formula	symmetry	method	remark	photon energy at which the direct absorption coefficient reaches 1 μm⁻¹ [eV]	theoretical absorption onset relative to the band gap [eV]	photon energy at which the direct absorption coefficient reaches 10 μm⁻¹ [eV]	optical absorption coefficient for vertical transitions at a wavelength of 589 nm [per μm]	photovoltaic efficiency limit of a 0.5 μm film from direct optical transitions [%]
FrScF₄	Cmcm, no. 63	r2SCAN shifted to the HSE06 gap+SOC	-	8.66	0.62	8.88	0.00	0.0
FrTbZnSe₃	Cmcm, no. 63	r2SCAN+rVV10 shifted to the HSE06 gap	4f levels left out	3.12	0.14	3.65	0.00	3.2